Zr3Ni4Sb2As2 (Fmm2, No. 42), neutral V_Sb defect, 33 atoms/cell by LDA -> theoretical highest occupied to lowest unoccupied eigenvalue gap 0.000 eV
In7AlAs8 (Pmm2), neutral As-on-In antisite (site 3 of 5), 32-atom cell by HSE06 -> theoretical highest occupied to lowest unoccupied eigenvalue gap 0.000 eV
Ge5Si (R32, No. 155), C_Si defect, 1-in-8 replacement by LDA -> theoretical highest occupied to lowest unoccupied eigenvalue gap 0.000 eV
AgGaTe2 (P-4m2, No. 115), neutral V_Ag defect, 32 atoms/cell by LDA -> theoretical highest occupied to lowest unoccupied eigenvalue gap 0.000 eV
Zn2Ti3O8 (C2/m, No. 12), Sb_Zn defect, 1-in-4 replacement by GW (G0W0@r²SCAN) -> theoretical highest occupied to lowest unoccupied eigenvalue gap 1.273 eV
HfTi2SiO8 (P2, No. 3), neutral V_Ti defect (site 2 of 2), 24 atoms/cell by HSE06 -> theoretical highest occupied to lowest unoccupied eigenvalue gap 1.721 eV, total spin moment m_s of the cell 4 Bohr magnetons, highest spin moment of any atom 0.723 Bohr magnetons
tetradymite-type Bi2Te2Se (R-3m, No. 166), Re_Bi defect, 1-in-14 replacement by LDA -> theoretical highest occupied to lowest unoccupied eigenvalue gap 0.000 eV
8H-ZnS, Re_Zn defect (site 2 of 4), 1-in-24 replacement by HSE06 -> theoretical highest occupied to lowest unoccupied eigenvalue gap 1.143 eV, total spin moment m_s of the cell 1 Bohr magnetons, highest spin moment of any atom 0.654 Bohr magnetons
Cd5S3Te2 (Cm), Sb substituting for Te, 1 in 6 by r²SCAN+rVV10 (remark: doubtful: the moment doesn't fit the electron count, so bands are partly filled on this k-mesh) -> theoretical highest occupied to lowest unoccupied eigenvalue gap 0.000 eV
cubic Li2S, neutral H_i defect, 48 atoms/cell by rSCAN -> theoretical highest occupied to lowest unoccupied eigenvalue gap 1.679 eV
alpha-NiMoO4 (C2/m, No. 12), Zr_Mo defect (site 2 of 2), 1-in-4 replacement by r2SCAN -> theoretical highest occupied to lowest unoccupied eigenvalue gap 0.352 eV
Ge2Si3 (I-4m2, No. 119), neutral V_Si defect (site 3 of 3), 30 atoms/cell by vdW-DF2 -> theoretical highest occupied to lowest unoccupied eigenvalue gap 0.000 eV
NaSr3RuO6 (R-3c, No. 167), Rh_Ru defect, 1-in-4 replacement by HSE06 (remark: not the ground state) -> theoretical highest occupied to lowest unoccupied eigenvalue gap 1.353 eV, total spin moment m_s of the cell 9 Bohr magnetons, highest spin moment of any atom 2.142 Bohr magnetons
YSc5InN7 (R3m, No. 160), Mn_Sc defect (site 2 of 5), 1-in-15 replacement by DD-PBE0 -> theoretical highest occupied to lowest unoccupied eigenvalue gap 0.676 eV, total spin moment m_s of the cell 4 Bohr magnetons, highest spin moment of any atom 3.556 Bohr magnetons
InGaSe2 (Pmma), Pb substituting for In, 1 in 8 by HSE06+D3(BJ) -> theoretical highest occupied to lowest unoccupied eigenvalue gap 0.000 eV
CdZn3SnO6 (R3m, No. 160), neutral Cd_Zn defect (site 3 of 3), 33 atoms/cell by TASK -> theoretical highest occupied to lowest unoccupied eigenvalue gap 0.132 eV
BaCu2SnSe4 (Ama2) by AM05 -> theoretical highest occupied to lowest unoccupied eigenvalue gap 0.521 eV
Ba2LaRuO6 (P-1, No. 2), neutral V_O defect (site 3 of 3), 30 atoms/cell by r²SCAN+rVV10 (remark: not the ground state) -> theoretical highest occupied to lowest unoccupied eigenvalue gap 0.000 eV
Ca2CoCuN2 (Pmmm), neutral Co vacancy, 24-atom cell by HISS -> theoretical highest occupied to lowest unoccupied eigenvalue gap 1.773 eV, total spin moment m_s of the cell 3 Bohr magnetons, highest spin moment of any atom 2.324 Bohr magnetons
Pb2SnSe2Te (P-3m1, No. 164), Bi_Te defect, 1-in-4 replacement by HSE06 -> theoretical highest occupied to lowest unoccupied eigenvalue gap 0.000 eV
InGa5Sb6 (P1, No. 1), neutral V_Sb defect (site 2 of 6), 24 atoms/cell by MS-B86bl -> theoretical highest occupied to lowest unoccupied eigenvalue gap 0.000 eV
In5Ga3As8 (R3) by HSE06 -> theoretical highest occupied to lowest unoccupied eigenvalue gap 0.048 eV
In2Ga5AlP8 (P3m1), neutral In vacancy (site 1 of 2), 48-atom cell by PBEsol -> theoretical highest occupied to lowest unoccupied eigenvalue gap 0.000 eV
GeSi5 (P2, No. 3), neutral V_Si defect (site 5 of 5), 48 atoms/cell by WC -> theoretical highest occupied to lowest unoccupied eigenvalue gap 0.000 eV